{"formula": "Sc-doped wurtzite AlN with Sc on 8.33% of cation sites", "case": "fully relaxed Al44Sc4N48 supercell, one special quasi-random structure", "xc": "DFT (r2SCAN)", "open-circuit longitudinal sound velocity along the c axis [km s⁻¹]": 10.49}
{"formula": "Y-doped wurtzite Al0.67Sc0.33N with Y on 2.08% of cation sites", "case": "fully relaxed Al31Sc16YN48 supercell, one special quasi-random structure", "xc": "DFT (r2SCAN)", "open-circuit longitudinal sound velocity along the c axis [km s⁻¹]": 8.69}
{"formula": "wurtzite AlN:O with 6.25% anion-site substitution and 2.08% of cation sites vacant for charge compensation", "case": "epitaxial (0001) film, in-plane biaxial strain of -2%, Al47N45O3 supercell", "xc": "DFT (LDA)", "remark": "not checked against measurements", "open-circuit longitudinal sound velocity along the c axis [km s⁻¹]": 11.23}
{"formula": "La-doped wurtzite GaN with La on 4.17% of cation sites", "case": "fully relaxed Ga46La2N48 supercell, one special quasi-random structure", "xc": "DFT (PBEsol)", "remark": "not checked against measurements", "open-circuit longitudinal sound velocity along the c axis [km s⁻¹]": 7.57}
{"formula": "wurtzite GaN co-doped with Mg (33.3% of cation sites) and Nb (16.7% of cation sites)", "case": "fully relaxed Ga24Mg16Nb8N48 supercell, one special quasi-random structure", "xc": "hybrid DFT (HSE06)", "remark": "not checked against measurements", "open-circuit longitudinal sound velocity along the c axis [km s⁻¹]": 6.77}
{"formula": "B-doped wurtzite GaN with B on 8.33% of cation sites", "case": "fully relaxed Ga44B4N48 supercell, one special quasi-random structure", "xc": "DFT (LDA)", "remark": "not checked against measurements", "open-circuit longitudinal sound velocity along the c axis [km s⁻¹]": 8.32}
{"formula": "wurtzite GaN:Ge with 6.25% cation-site substitution and 2.08% of cation sites vacant for charge compensation", "case": "fully relaxed Ga44Ge3N48 supercell, one special quasi-random structure", "xc": "hybrid DFT (HSE06)", "remark": "not checked against measurements", "open-circuit longitudinal sound velocity along the c axis [km s⁻¹]": 8.05}
{"formula": "Dy-doped wurtzite GaN with Dy on 25% of cation sites", "case": "fully relaxed Ga36Dy12N48 supercell, one special quasi-random structure", "xc": "DFT (LDA)", "remark": "not checked against measurements", "open-circuit longitudinal sound velocity along the c axis [km s⁻¹]": 6.20}
{"formula": "B-doped wurtzite AlN with B on 2.08% of cation sites", "case": "fully relaxed Al47BN48 supercell, one special quasi-random structure", "xc": "hybrid DFT (HSE06)", "open-circuit longitudinal sound velocity along the c axis [km s⁻¹]": 11.20}
{"formula": "wurtzite GaN co-doped with Mg (25% of cation sites) and Ge (25% of cation sites)", "case": "fully relaxed Ga24Mg12Ge12N48 supercell, one special quasi-random structure", "xc": "DFT (r2SCAN)", "remark": "not checked against measurements", "open-circuit longitudinal sound velocity along the c axis [km s⁻¹]": 8.02}
{"formula": "wurtzite AlN with Sc on 25% of the cation sites", "case": "(0001) film at -2% biaxial strain, one quasi-random Al36Sc12N48 cell", "xc": "DFT (PBEsol)", "remark": "not checked against measurements", "open-circuit longitudinal sound velocity along the c axis [km s⁻¹]": 9.47}
{"formula": "wurtzite GaN with Gd on 4.17% of the cation sites", "case": "stress-free, one quasi-random Ga46Gd2N48 cell", "xc": "DFT (PBEsol)", "remark": "not checked against measurements", "open-circuit longitudinal sound velocity along the c axis [km s⁻¹]": 7.54}
{"formula": "GaN:As (wurtzite, 8.33% of anion sites substituted)", "case": "relaxed lattice, Ga48N44As4 simulation cell", "xc": "r²SCAN+rVV10", "remark": "not checked against measurements", "open-circuit longitudinal sound velocity along the c axis [km s⁻¹]": 7.79}
{"formula": "In-doped wurtzite AlN with In on 16.7% of cation sites", "case": "(0001) epitaxial film, 0% biaxial strain, alloy modeled by one Al40In8N48 SQS", "xc": "DFT (PBEsol)", "remark": "not checked against measurements", "open-circuit longitudinal sound velocity along the c axis [km s⁻¹]": 9.32}
{"formula": "wurtzite ZnO co-doped with Li (8.33% of cation sites) and In (8.33% of cation sites)", "case": "fully relaxed Zn40Li4In4O48 supercell, one special quasi-random structure", "xc": "DFT (r2SCAN)", "remark": "not checked against measurements", "open-circuit longitudinal sound velocity along the c axis [km s⁻¹]": 5.71}
{"formula": "La-doped wurtzite AlN with La on 16.7% of cation sites", "case": "(0001) epitaxial film, -2% biaxial strain, alloy modeled by one Al40La8N48 SQS", "xc": "DFT (PBEsol)", "remark": "not checked against measurements", "open-circuit longitudinal sound velocity along the c axis [km s⁻¹]": 8.68}
{"formula": "wurtzite GaN co-doped with Sr (25% of cation sites) and Ge (25% of cation sites)", "case": "fully relaxed Ga24Sr12Ge12N48 supercell, one special quasi-random structure", "xc": "r²SCAN+rVV10", "remark": "not checked against measurements; the gap is narrow, which makes responses unsure", "open-circuit longitudinal sound velocity along the c axis [km s⁻¹]": 6.47}
{"formula": "wurtzite GaN co-doped with Mg (16.7% of cation sites) and Zr (16.7% of cation sites)", "case": "(0001) epitaxial film, +2% biaxial strain, alloy modeled by one Ga32Mg8Zr8N48 SQS", "xc": "DFT (LDA)", "remark": "not checked against measurements", "open-circuit longitudinal sound velocity along the c axis [km s⁻¹]": 6.76}
{"formula": "wurtzite GaN co-doped with Ca (16.7% of cation sites) and Si (16.7% of cation sites)", "case": "(0001) epitaxial film, -2% biaxial strain, alloy modeled by one Ga32Ca8Si8N48 SQS", "xc": "DFT (LDA)", "remark": "not checked against measurements", "open-circuit longitudinal sound velocity along the c axis [km s⁻¹]": 7.83}
{"formula": "wurtzite Al0.67Sc0.33N with substitutional Si (4.17% of cations) and substitutional C (4.17% of anions)", "case": "fully relaxed Al30Sc16Si2C2N46 supercell, one special quasi-random structure", "xc": "DFT (PBEsol)", "open-circuit longitudinal sound velocity along the c axis [km s⁻¹]": 8.57}
{"formula": "wurtzite-type AlN with indium on 8.33% of the cation sites, filling adjoining basal planes sequentially", "case": "relaxed lattice, Al44In4N48 simulation cell", "xc": "DFT (LDA)", "open-circuit longitudinal sound velocity along the c axis [km s⁻¹]": 10.16}
{"formula": "Lu-doped wurtzite Ga0.75Sc0.25N with Lu on 12.5% of cation sites", "case": "fully relaxed Ga30Sc12Lu6N48 supercell, one special quasi-random structure", "xc": "hybrid DFT (HSE06)", "remark": "not checked against measurements", "open-circuit longitudinal sound velocity along the c axis [km s⁻¹]": 6.33}
{"formula": "wurtzite AlN co-doped with Sr (12.5% of cation sites) and Si (12.5% of cation sites)", "case": "fully relaxed Al36Sr6Si6N48 supercell, one special quasi-random structure", "xc": "r²SCAN+rVV10", "open-circuit longitudinal sound velocity along the c axis [km s⁻¹]": 9.66}
{"formula": "wurtzite Zn0.67Mg0.33O with Al on 4.17% of the cation sites and compensating vacancies on 2.08% of the cation sites", "case": "stress-free, one quasi-random Zn29Mg16Al2O48 cell", "xc": "DFT (LDA)", "remark": "not checked against measurements", "open-circuit longitudinal sound velocity along the c axis [km s⁻¹]": 6.78}
{"formula": "wurtzite AlN co-doped with Mg (25% of cation sites) and Ge (25% of cation sites)", "case": "fully relaxed Al24Mg12Ge12N48 supercell, one special quasi-random structure", "xc": "r²SCAN+rVV10", "open-circuit longitudinal sound velocity along the c axis [km s⁻¹]": 9.44}
{"formula": "wurtzite GaN co-doped with Mg (25% of cation sites) and Ti (25% of cation sites)", "case": "fully relaxed Ga24Mg12Ti12N48 supercell, one special quasi-random structure", "xc": "DFT (r2SCAN)", "remark": "not checked against measurements", "open-circuit longitudinal sound velocity along the c axis [km s⁻¹]": 7.50}
{"formula": "wurtzite AlN co-doped with Zn (33.3% of cation sites) and Ta (16.7% of cation sites)", "case": "fully relaxed Al24Zn16Ta8N48 supercell, one special quasi-random structure", "xc": "DFT (PBEsol)", "remark": "linear only in small strains", "open-circuit longitudinal sound velocity along the c axis [km s⁻¹]": 6.48}
{"formula": "Sc-doped wurtzite GaN with Sc on 29.2% of cation sites", "case": "fully relaxed Ga34Sc14N48 supercell, one special quasi-random structure", "xc": "DFT (LDA)", "remark": "not checked against measurements", "open-circuit longitudinal sound velocity along the c axis [km s⁻¹]": 7.20}
{"formula": "wurtzite AlN co-doped with In (8.33% of cation sites) and La (8.33% of cation sites)", "case": "fully relaxed Al40In4La4N48 supercell, one special quasi-random structure", "xc": "DFT (r2SCAN)", "open-circuit longitudinal sound velocity along the c axis [km s⁻¹]": 9.07}
{"formula": "Lu-doped wurtzite GaN with Lu on 33.3% of cation sites", "case": "(0001) epitaxial film, -1% biaxial strain, alloy modeled by one Ga32Lu16N48 SQS", "xc": "DFT (LDA)", "remark": "not checked against measurements", "open-circuit longitudinal sound velocity along the c axis [km s⁻¹]": 5.77}
{"formula": "Lu-doped wurtzite GaN with Lu on 41.7% of cation sites", "case": "fully relaxed Ga28Lu20N48 supercell, one special quasi-random structure", "xc": "DFT (r2SCAN)", "remark": "not checked against measurements", "open-circuit longitudinal sound velocity along the c axis [km s⁻¹]": 5.34}
{"formula": "La-doped wurtzite Al0.67Sc0.33N with La on 8.33% of cation sites", "case": "(0001) epitaxial film, -3% biaxial strain, alloy modeled by one Al28Sc16La4N48 SQS", "xc": "DFT (r2SCAN)", "remark": "not checked against measurements", "open-circuit longitudinal sound velocity along the c axis [km s⁻¹]": 8.46}